Simulation summary

According to DFT-PBEsol, Ca2CdPSb (space group Cmc21) has a median energy of the optical transitions of 3.022 eV.